Calculated properties

Within rev-vdW-DF2, N_S in free-standing monolayer penta-PdS2 (remark: a lower bound, as the guest's own compounds aren't counted; not checked against measurements) is found to have a formation energy when neutral (S-rich, with N from N2 gas) of 2.01 eV and a formation energy when neutral (Pd-rich, with N from N2 gas) of 1.72 eV.

Mo on an outer site of N in free-standing monolayer MoSi2N4 was studied in r2SCAN+rVV10 (remark: not checked against measurements), where its formation energy when neutral (from bcc Mo and N2 gas) equals 7.58 eV.

Within rev-vdW-DF2, a single Cl-for-N substitution in a free-standing monolayer of beta-ZrNCl (remark: depends on the cell's size; a carrier spreads over the cell; the same atoms are lower as another defect; not checked against measurements) is found to have a formation energy when neutral (from Cl2 gas and N2 gas) of 3.18 eV.

Within HSE06, O2 on S's site in free-standing monolayer 1T-HfS2 (remark: not checked against measurements) is found to have a formation energy when neutral (from O2 gas and α-S) of -3.28 eV.

Y_Mo in free-standing monolayer 2H-MoS2 was studied in rev-vdW-DF2 (remark: a lower bound, as the guest's own compounds aren't counted; not checked against measurements), where its formation energy when neutral (Mo-rich, with Y from hcp Y) equals 1.13 eV and its formation energy when neutral (S-rich, with Y from hcp Y) equals -1.55 eV.

Si_Mo in free-standing monolayer 2H-MoTe2 was studied in rev-vdW-DF2 (remark: a lower bound, as the guest's own compounds aren't counted; not checked against measurements), where its formation energy when neutral (Mo-rich, with Si from diamond-structure Si) equals 2.85 eV and its formation energy when neutral (Te-rich, with Si from diamond-structure Si) equals 2.32 eV.

substitutional Nb at the W site in a freestanding 2H-WS2 monolayer under a compressive biaxial strain of 2% was studied in rev-vdW-DF2 (remark: depends on the cell's size; a carrier spreads over the cell; a lower bound, as the guest's own compounds aren't counted; not checked against measurements), where its formation energy when neutral (W-rich, with Nb from bcc Nb) equals -0.34 eV and its formation energy when neutral (S-rich, with Nb from bcc Nb) equals -2.79 eV.

O_Se–V_Se complex with both defects in the same Se plane of free-standing monolayer 2H-MoSe2 was studied in HSE06 (remark: a lower bound, as the guest's own compounds aren't counted; not checked against measurements), where its formation energy when neutral (Mo-rich, with O from O2 gas) equals -0.62 eV and its formation energy when neutral (Se-rich, with O from O2 gas) equals 1.69 eV.